Simulation summary

| formula | symmetry | system | method | nearest-neighbour N–Se distance, charge state +1 [Å] | nearest-neighbour N–Se distance, charge state 0 [Å] | nearest-neighbour N–Zn distance, charge state -1 [Å] |
|---|---|---|---|---|---|---|
| ordered Mg₀.₅Zn₀.₅Se | P4̄m2, tetragonal | point defect Nᵢ, ordered alloy | r²SCAN+rVV10 | 1.73 | 1.83 | 1.93 |